Simulation summary

We ran r2SCAN meta-GGA on the (101) surface of TlAgMgCdSe4 in I-4 and found that its surface formation energy is 0.43 J/m2.
When the (1 0 0) face of MgAl2SiP4 in No. 31 is calculated with r2SCAN meta-GGA, the surface formation energy is 0.88 J/m2.